{"compound": "rock salt strontium telluride (110) surface", "space_group": "No. 225", "system": "11.7 Å film", "method": "GGA-PBE", "remark": "doubtful: it includes the strain energy of another functional's geometry", "surface energy [J/m²]": 0.57}
{"compound": "Zr2HfN3 (001) surface", "space_group": "No. 139", "system": "6.9 Å film", "method": "GGA-PBE", "surface energy [J/m²]": 1.43}
{"compound": "platinum (Pt)", "space_group": "No. 225", "system": "(110) slab, 8.4 Å film", "method": "MEAM (force field)", "surface energy [J/m²]": 2.20, "observed": "Pt (Fm-3m): mean surface energy = 2.28 J/m² (at the melting point)"}
{"compound": "w-BN", "space_group": "P63mc", "system": "(11-20) surface, 5.1 Å film", "method": "GGA-PBE", "surface energy [J/m²]": 2.11}
{"compound": "HfSnO4", "space_group": "Cmmm", "system": "(100) surface, 13.5 Å film", "method": "r²SCAN", "surface energy [J/m²]": 1.18}
{"compound": "Ni2SrGe2 (100) surface", "space_group": "No. 139", "system": "8.4 Å film", "method": "GGA-PBEsol", "remark": "doubtful: it includes the strain energy of another functional's geometry", "surface energy [J/m²]": 1.16}
{"compound": "MnAu2Al", "space_group": "Fm-3m", "system": "(110) surface, 8.9 Å film", "method": "GGA-PBEsol", "surface energy [J/m²]": 1.22}
{"compound": "W2NbTaO8 (010) surface", "space_group": "No. 35", "system": "7.0 Å film", "method": "r²SCAN", "remark": "doubtful: it includes the strain energy of another functional's geometry", "surface energy [J/m²]": 1.46}
{"compound": "CsCl-type CdSc (110) surface", "system": "9.9 Å film", "method": "GGA-PBE", "remark": "doubtful: it includes the strain energy of another functional's geometry", "surface energy [J/m²]": 1.13}
{"compound": "PdSr2O3 (010) surface", "space_group": "No. 71", "system": "7.9 Å film", "method": "r²SCAN", "surface energy [J/m²]": 1.24}
{"compound": "beta-brass (ZnCu)", "system": "(110) slab, 6.3 Å film", "method": "PET-OMat-S (machine-learned potential)", "surface energy [J/m²]": 1.08}
{"compound": "GeSi3O8 (001) surface", "space_group": "No. 71", "system": "9.2 Å film", "method": "PET-OMat-S+D3(BJ) (machine-learned potential)", "surface energy [J/m²]": 1.50}
{"compound": "Ag2PdSn", "space_group": "P21/m", "system": "(010) surface, 7.0 Å film", "method": "GGA-PBEsol", "surface energy [J/m²]": 0.95}
{"compound": "CuPtCo2 (110) surface", "space_group": "No. 47", "system": "8.4 Å film", "method": "EAM (force field)", "surface energy [J/m²]": 2.22}
{"compound": "CuCo2 (11-20) surface", "space_group": "No. 164", "system": "6.2 Å film", "method": "MEAM (force field)", "surface energy [J/m²]": 1.86}
{"compound": "Hg2SSe", "space_group": "P63mc", "system": "(10-10) surface, 11.3 Å film", "method": "DFT-LDA", "surface energy [J/m²]": 0.38}
{"compound": "rock salt lithium chloride (110) surface", "system": "14.3 Å film", "method": "SevenNet-0 (machine-learned potential)", "surface energy [J/m²]": 0.32}
{"compound": "Fe3Re (0001) surface", "space_group": "No. 194", "system": "10.0 Å film", "method": "GGA-PBEsol", "remark": "doubtful", "surface energy [J/m²]": 3.40}
{"compound": "MoW2Ta2 (110) surface", "space_group": "No. 107", "system": "4.6 Å film", "method": "GGA-PBE", "surface energy [J/m²]": 2.92}
{"compound": "GaIn3Te4 (100) surface", "space_group": "No. 121", "system": "12.4 Å film", "method": "DFT-LDA", "remark": "doubtful: it includes the strain energy of another functional's geometry", "surface energy [J/m²]": 0.27}
{"compound": "CuPt-ordered AlInP2 (11-20) surface", "system": "4.0 Å film", "method": "GGA-PBE", "surface energy [J/m²]": 0.55}
{"compound": "Si3CGe2 (100) surface", "space_group": "No. 119", "system": "9.1 Å film", "method": "DFT-LDA", "remark": "doubtful: it includes the strain energy of another functional's geometry", "surface energy [J/m²]": 1.17}
{"compound": "Sc5YN6 (100) surface", "space_group": "No. 12", "system": "4.9 Å film", "method": "GGA-PBEsol", "remark": "doubtful: it includes the strain energy of another functional's geometry", "surface energy [J/m²]": 3.24}
{"compound": "Si3C2Ge (100) surface", "space_group": "No. 119", "system": "4.9 Å film", "method": "PBE+D3(BJ)", "remark": "doubtful: it includes the strain energy of another functional's geometry", "surface energy [J/m²]": 1.73}
{"compound": "Zn2CdSe3 (010) surface", "space_group": "No. 44", "system": "12.5 Å film", "method": "MACE-MPA-0 (machine-learned potential)", "surface energy [J/m²]": 0.30}
{"compound": "AuLiAsCl (010) surface", "space_group": "No. 59", "system": "9.5 Å film", "method": "GGA-PBE", "remark": "doubtful: it includes the strain energy of another functional's geometry", "surface energy [J/m²]": 0.39}
{"compound": "orthorhombic palladium monosilicide (100) surface", "system": "13.9 Å film", "method": "GGA-PBEsol", "surface energy [J/m²]": 1.82}
{"compound": "Ga3P2As (010) surface", "space_group": "No. 44", "system": "17.8 Å film", "method": "SCAN", "remark": "doubtful: it includes the strain energy of another functional's geometry", "surface energy [J/m²]": 0.90}
{"compound": "YScInN3", "space_group": "I4mm", "system": "(110) surface, 7.1 Å film", "method": "SevenNet-0 (machine-learned potential)", "surface energy [J/m²]": 0.83}
{"compound": "AlNO4 (100) surface", "space_group": "No. 82", "system": "6.9 Å film", "method": "SevenNet-l3i5 (machine-learned potential)", "surface energy [J/m²]": -0.59}
{"compound": "Zr2O2STe (100) surface", "space_group": "No. 4", "system": "11.6 Å film", "method": "MACE-MPA-0 (machine-learned potential)", "surface energy [J/m²]": 0.64}
{"compound": "wurtzite AlAs", "space_group": "P63mc", "system": "(10-10) surface, 6.9 Å film", "method": "rev-vdW-DF2", "remark": "doubtful: it includes the strain energy of another functional's geometry", "surface energy [J/m²]": 0.78}